PBE run on TaNbO₅ (space group Pm, #6), uniaxial [001] strain of +1.5% finished: cell parameter a = 3.860 angstrom, lattice parameter b = 3.878 angstrom, c lattice constant = 6.943 angstrom, mass per unit volume = 5.943 g cm⁻³, mean distance to the closest neighbouring atom = 1.931 angstrom, d_min(Nb–first shell) = 1.877 angstrom
RPBE run on cadmium indium selenide (space group I4̄2m, #121), 1.5 GPa finished: theoretical E_g = 0.90 eV [observed: CdIn2Se4 (phase not stated) at ambient pressure: band gap = 1.55 eV (298 K)]
PBE run on Hf₃ZrN₄ (space group C2/m, #12), -3% biaxial strain in (010), no Poisson relaxation finished: average DOS within approximately ±0.2 eV of the Fermi level = 0.299 states/eV per atom, average in-plane stress (σ_xx + σ_yy)/2 (tensile > 0) = -21.91 GPa
MACE-MPA-0 (machine-learned potential) run on C15 ScAl₂ finished: formation enthalpy = -0.49 eV per atom [observed: formation enthalpy = -141.6 kJ/mol, or -0.4892 eV/atom (reaction calorimetry)]